Simulation summary

1. Ti(N(CH₃)₂)3 adsorbed at the Si/Ti termination of Ti₅Si₃(0001): rev-vdW-DF2 (remark: the program warned about an electronic state) shortest adsorbate-surface Ti-Ti bond length 2.71 Å, minimum adsorbate–surface Ti–Si distance 2.85 Å, minimum adsorbate–surface N–Ti distance 2.16 Å, intramolecular Ti–N bond length of the adsorbed species 2.19 Å, intramolecular C–N bond length of the adsorbed species 1.48 Å